Calculated properties

1. ZrSi2 in Cmcm, free-standing 1.19 nm thick (110) film, 20 atomic layers, both faces Si-terminated and cut 0.37 Å above the next Si layer, 300 K, current along [001]: PBEsol on rescaled r2SCAN geometries (remark: not checked against measurements) ballistic-limit G/W 3.82 G₀/nm, ballistic conductance per unit area 0.250 ×10¹⁵ S/m², ratio of ballistic conductance per cross-sectional area to that of the bulk 0.663, (σ/τ)/(σ/τ)_bulk at equal constant τ 0.358
2. bare C-type (bixbyite) In$_2$O$_3$(111), etch step *InBr2 + HBr(g) → *InBr2-Br + H (on 1 Br), where Br is shared with In (HBr splitting its H-Br bond; once the site has reacted with 2 HBr), lateral cell size: 1.78 nm²: r2SCAN+rVV10 (remark: the reference surface relaxed to a lower form; the site starts with other ligands than the equation's) theoretical band gap of the thin slab before the reaction step, including surface states 1.40 eV, theoretical electronic band gap of the thin slab in the transition structure, with surface states included 1.41 eV
3. wurtzite aluminum nitride, nearest-neighbor $\mathrm{B_{Al}}$–$\mathrm{Be_{Al}}$ pair, charge 0, spin 1/2, about C1 symmetry, nucleus: B with 4 N at 1.60 to 1.67 Å, part of the defect, 1.6 Å from the atom with the most spin: PBEsol on HSE06 geometries isotropic ¹¹B hyperfine coupling constant -17.3 MHz, ¹¹B anisotropic hyperfine constant b (A∥ = a + 2b) 2.04 MHz, ¹¹B nuclear quadrupole coupling eQV_zz/h 0.35 MHz, local spin population from Voronoi analysis -0.006 electrons
4. a-Ga-Zn-O (cation ratio Ga:Zn = 1:5), Zn atom (bonded to 4 O; 2.75 Å from the defect) at an O vacancy holding one H (charge +1; as H on metal; the missing O was bonded to 1 Ga and 2 Zn; nearest metals Zn at 1.7 Å, Zn at 1.9 Å, Ga at 2.4 Å, Zn at 2.8 Å and Zn at 2.8 Å): DFT (r2SCAN) (remark: such values missed their lab check; a learned potential made the glass) ⁶⁷Zn NQCC (C_Q) -14.6 MHz, quadrupolar asymmetry 0.63
5. amorphous As2Se3, reaction As-As + HF → As-F + H-As of one molecule with one As-As bond, at one 2.51 Å bond picked as typical, with the attacked As bonded to 2 Se and 1 As, and the leaving As to 2 Se and 1 As at angles of 94° and 101° to the bond: r2SCAN on r2SCAN+rVV10 geometries (remark: the same calculation in r2SCAN+rVV10 missed its lab check on reaction energies; a learned potential made the glass) energy change on reaction, starting from the free gas and the gas-free glass (negative when favoured) 0.87 eV
6. anatase TiO$_2$:Lu,H (1 Lu replacing Ti, 1 interstitial H, 16-formula-unit cell), stress-free Pm cell, most stable ordering found, in the frame of the ideal anatase cell with a ≤ b: PBEsol on r2SCAN+rVV10 geometries (remark: not checked against measurements) mean Z*$_{aa}$(Ti) 6.42 e, mean Born effective charge Z*$_{bb}$ of Ti 6.27 e, mean cc component of the Born effective charge tensor of Ti 5.58 e, mean Z*$_{aa}$(Lu) 4.40 e, mean Born effective charge Z*$_{bb}$ of Lu 3.92 e, mean cc component of the Born effective charge tensor of Lu 4.11 e
7. amorphous solid Ir$_{65}$Ti$_{35}$, quenched from the liquid, stationary atoms: PBEsol + Kubo-Greenwood (remark: the same calculation in r2SCAN missed its lab check on glasses; a learned potential made the glass) ρ$_0$ 161 μΩ-cm
8. gaseous HfCl3I, name: trichloroiodohafnium: binary-encounter-Bethe (BEB) theory on G0W0 levels//ωB97X-D3(BJ) (remark: not checked against measurements) total electron-impact ionization cross section at 100 eV 18.0 Å², total electron-impact ionization cross section at 200 eV 13.7 Å², total electron-impact ionization cross section at 500 eV 7.74 Å², total electron-impact ionization cross section at 1000 eV 4.63 Å²
9. isolated neutral Tc–Re diatomic system, head-on approach along the lowest potential curve found, at the stated c.m. energy: scalar-relativistic MP2 (remark: not checked against measurements; lacks spin-orbit coupling, which matters here) r$_{min}$(E = 30 eV) 1.362 Å
10. amorphous HfSiO4, reaction Hf-O + CH3OH → Hf-OCH3 + H-O of one molecule with one Hf-O bond, at one 2.02 Å bond picked as typical, with the attacked Hf bonded to 6 O, and the leaving O to 3 Hf at angles of 113° and 147° to the bond, at the transition state: r2SCAN+rVV10 (remark: a learned potential made the glass; other bonds change too; the attacked bond doesn't fully break) imaginary-mode wavenumber with the rest of the host held rigid 533 1/cm, internuclear distance r between the attacked hafnium and the leaving oxygen 2.31 Å, Hf–O_mol distance at the attacked Hf 2.11 Å, O(molecule)–H(transferred) distance 1.26 Å, interatomic distance between the departing O and the migrating H 1.15 Å
11. reaction H2O2* → 2 OH* on Rh(111) precovered with 1.3 hfac per nm², 1.57 nm² cell, hfac: hexafluoroacetylacetonate: optB88-vdW//rev-vdW-DF2 (remark: not checked against measurements; an adsorbed state may be short-lived) surface reaction energy ΔE, each adsorbate in its own cell -2.77 eV
12. amorphous oxide with a metal composition of In:Ga:Zn = 2:1:2, Zn atom (neighbours O at 1.92, 1.95 and 2.08 Å; H at 1.62 Å; nearest metal In at 2.83 Å; 1.62 Å from the defect) at an O vacancy holding one H (charge -1; as H on metal; the missing O was bonded to 3 In and 1 Zn; nearest metals In at 1.8 Å, In at 2.2 Å, Zn at 2.2 Å, In at 2.3 Å and Zn at 3.7 Å): DFT (r2SCAN) (remark: such values missed their lab check; a learned potential made the glass; it may ionize in a larger cell; metals trap two of the electrons, and in HSE06 such forms are almost never as stable as charge +1) ⁶⁷Zn NQCC (C_Q) 27.4 MHz, quadrupolar asymmetry 0.13
13. (100)-oriented TaC with a clean surface, etch step ClF3(g) → Cl (on 1 Ta) + 3 F (each on 1 Ta) (ClF3 breaking its Cl-F bond), in-plane supercell area: 1.29 nm2: r2SCAN+rVV10 (remark: not checked against measurements) reaction energy referenced to the separated reactants -13.75 eV
14. α-aluminum oxide, nearest-neighbor $\mathrm{Ge_{Al}}$–$\mathrm{Si_{Al}}$ pair, charge -2, C3 symmetry, local vibrational mode: the highest of 2, 2-fold degenerate: RPBE at r2SCAN's lattice (remark: its lab check passed, but had no case like this) harmonic wavenumber 969 1/cm
15. rhombohedral indium gallium zinc oxide in R3m, $\mathrm{B_{i}}$ defect, modeled as ordered, q = +3 defects at 1E20/cm³, no phonon scattering by electrons or holes: r2SCAN + T-matrix and Boltzmann transport (remark: this method missed its lab check on dopants that give free carriers; the defect's scattering is probably a little low; the real, disordered material conducts heat much less well) average rate of phonon scattering by defects at 0.5 THz from bond-stiffness changes alone 0.21 ns⁻¹, average rate of phonon scattering by defects at 1 THz from bond-stiffness changes alone 4.7 ns⁻¹, average rate of phonon scattering by defects at 1.5 THz from bond-stiffness changes alone 50 ns⁻¹, average rate of phonon scattering by defects at 2 THz from bond-stiffness changes alone 190 ns⁻¹, average rate of phonon scattering by defects at 3 THz from bond-stiffness changes alone 120 ns⁻¹, average rate of phonon scattering by defects at 4 THz from bond-stiffness changes alone 130 ns⁻¹
16. α-niobium dioxide in I4$_1$/a, $\mathrm{P_{i}}$ defect: DD-RSH-CAM (remark: this charge state isn't settled) minimum P–O interatomic distance in charge state +7 1.63 Å
17. hexagonal AlTa$_2$C in P6$_3$/mmc, In diffusion via vacancies, substitutional on the Al site, paired with V_Al: optB86b-vdW on r2SCAN geometries (remark: not checked against measurements) solute–vacancy binding energy (positive = attractive) 0.11 eV
18. reaction Cu(P(CH3)3)Cp(g) → Cu(s) + P(CH3)3(g) + 5/2 C2H2(g): CCSD(T) with measured sublimation enthalpies heat of reaction at 298 K (ΔH) 4.81 eV
19. polar orthorhombic Hf$_{0.5}$Zr$_{0.5}$O$_2$(111) thin film (space group Pca2_1) with iridium (111) top and bottom electrodes shorted together, 6 cation planes thick, ordered alloy, fcc Ir strained to fit the film, abrupt single-domain model, polarization counted from cubic fluorite, with 1/2 O removed for each outermost cation at its top interface, polarized away from the top interface: RPBE on r2SCAN+rVV10 geometries (remark: the same calculation in HSE06 missed its lab check) electron barrier height for polarization directed away from the interface 1.77 eV, electron Schottky barrier height with polarization pointing toward the interface 2.03 eV, hole SBH at the interface on the tail side of the polarization vector 2.35 eV, hole Schottky barrier height with polarization pointing toward the interface 2.09 eV
20. intermediate of the gas-phase ligand exchange Sc(Me-amd)Cp2 + AlH3 → ScH(Me-amd)Cp + AlH2Cp, singlet, with both the old and the new bonds; Me-amd: N,N'-dimethylacetamidinate: ωB97X-D3(BJ) d(Sc–C) for the bond broken by the reaction 2.46 Å, scandium-carbon bond order from Mayer analysis for the bond that the reaction breaks 0.63, d(Al–H) for the bond broken by the reaction 1.64 Å, aluminum-hydrogen bond order from Mayer analysis for the bond that the reaction breaks 0.57, d(Sc–H) for the bond formed by the reaction 1.98 Å, Mayer bond order of the Sc–H bond formed in the reaction 0.39
21. hexagonal titanium in P6$_3$/mmc, isolated 1.16 nm thick (0001) slab, at 300 K, for charge transport in the [1$\bar{1}$00] direction in a slab of 5 atomic planes: PBEsol on rescaled r2SCAN geometries (remark: not checked against measurements; functionals differ widely on its moments) ballistic-limit G/W 13.8 G₀/nm, ballistic conductance per unit area 0.932 ×10¹⁵ S/m², ratio of ballistic conductance per cross-sectional area to that of the bulk 1.48, (σ/τ)/(σ/τ)_bulk at equal constant τ 1.33
22. Ni(dmap)2 adsorbed on Ni/Si-terminated NiSi(111) precovered with 1.3 dmap per nm², 1.54 nm² cell, dmap: 1-dimethylamino-2-propoxide: rev-vdW-DF2 closest Ni(ads)–Si(surf) contact 2.13 Å, d$_{min}$(Ni_ads-Ni_surf) 2.65 Å, closest O(ads)–Si(surf) contact 1.69 Å, maximum C–C bond distance in the adsorbate 1.55 Å, d_Ni–O of the adsorbed species 2.21 Å, longest intra-adsorbate C-O bond length 1.46 Å
23. cubic titanium mononitride in Fm$\bar{3}$m, (223) slab, unreconstructed step vicinal to Ti-terminated (111), second-lowest-energy edge termination in PBEsol at midway chemical potentials, least-coordinated atom Ti with 3 neighbours, 0.33 excess N per step period relative to bulk and terraces: DFT (PBEsol) (remark: not checked against measurements) electron work function 4.23 eV [experimental value: TiN (Fm-3m): work function 3.74 eV (approximate value)]
24. Al(CH$_3$)$_2$(a) + CoCl$_2$(a) → Al(CH$_3$)$_2$Cl(a) + CoCl(a) on a Co(0001) surface: optB88-vdW//rev-vdW-DF2 (remark: the same calculation in rev-vdW-DF2 missed its lab check; the path may rise further; only an estimate, as no saddle converged; a reactant or product has no intact minimum; further bonds break past the saddle) activation barrier from reactants adsorbed at infinite separation 0.24 eV
25. monoclinic zirconium dioxide, $\mathrm{Pt_{Zr}}$ defect, spin magnetic moments of 1 and 0 μB in charge states +1 and 0, respectively: hybrid DFT (HSE06) ΔQ (+1/0) 2.13 amu^½ Å, maximum atomic displacement between charge states +1 and 0 0.15 Å
26. adsorbate-free W (110) facet, Cl atom (in AlCl2; bonded to Al, and to W of the surface) of the adsorbed product of the step AlCl3 → AlCl2* + Cl*, surface coverage 0.88 nm⁻²: r2SCAN on r2SCAN+rVV10 geometries (remark: the product may have lower forms) ground-state partial charge on Cl from Bader analysis -0.75 e, Q$_{Bader}$ of Cl (final state, incl. core-hole charge) -0.12 e, number of electrons gained by the adsorbate on core-hole formation from Bader analysis, which overestimates the charge transfer 0.65
27. HfZrO4 in Pc, Si on Hf's site next to Si on Hf's site, polar orthorhombic phase, Hf and Zr in alternate (001) planes, charge -1, spin 1/2, about C1 symmetry, nucleus: Hf with 7 O at 2.04 to 2.33 Å, 3.53 Å from the atom with the most spin: r2SCAN on HSE06 geometries (remark: this charge is never the stable one) local spin population from Voronoi analysis 0.010 electrons
28. O interstitial near the amorphous Al$_2$O$_3$/amorphous SiO$_2$ interface, site in a-Al$_2$O$_3$ at 5.5 Å from interface no. 2, bound to 1 O in the +2 state and to 2 Al in the -2 state: HISS (remark: one site in one model; includes a wider rearrangement of the stack; not converged with the cell's size; the same calculation in HSE06 missed its lab check) Fermi level above the amorphous Al$_2$O$_3$ VBM at which charge states +1 and 0 have equal formation energy 2.23 eV
29. deposition of solid Pt from gaseous Pt(CH$_3$)$_2$(CO)$_2$ and H$_2$O by Pt(CH$_3$)$_2$(CO)$_2$ + 2 H$_2$O → Pt + 4 CO + 5 H$_2$, with all other species gaseous: ωB97M(2) with measured sublimation enthalpies (remark: the same calculation in ωB97M-V missed its lab check) heat of reaction at 298 K (ΔH) 3.04 eV
30. hydrolytic cleavage of the silicon–oxygen bond of the SiO$_2$ model compound SiF$_3$-OSiH$_3$ by H2O in an aqueous medium, extra explicit H2O: 4, medium: pure water, mechanism: associative: ωB97M-V/C-PCM//B3LYP-D4 (remark: this method missed its lab check; the change with temperature is unreliable) common logarithm of the transition-state theory (TST) rate per bond per second in pure water at 80 °C 5.6, common logarithm of the transition-state theory (TST) rate per bond per second in pure water at 160 °C 5.4
31. diamond cubic silicon, nearest-neighbor $\mathrm{Ga_{Si}}$–$\mathrm{Co_{i}}$ pair, charge 0, spin 1, about C3v symmetry, nucleus: Co with 1 Ga at 2.43 Å and 9 Si at 2.45 to 2.76 Å, part of the defect and with the most spin: hybrid DFT (HSE06) (remark: transition-metal guests' couplings missed their lab check; the orbital term is left out, and may be large) isotropic HFC a$_{iso}$ for cobalt-59 -128 MHz, axial hyperfine interaction constant b for Co-59 (A∥ = a + 2b) 8.59 MHz
32. 4H-silicon carbide, $\mathrm{Zn_{Si}}$ defect, 4H phase, defect on the Si h site, charge state -1, 1 unpaired spin, without free-carrier scattering, orientationally averaged: r2SCAN + T-matrix and Boltzmann transport (remark: this method missed its lab check on dopants that give free carriers; the defect's scattering is probably a little low; leaves out scattering by the defect's spin or reorientation; rough, as its electronic state depends on the k-points) defect concentration for a 10% reduction in lattice thermal conductivity at room temperature 2.5e+18 cm^-3, defect concentration for a 50% reduction in lattice thermal conductivity at room temperature 5.9e+19 cm^-3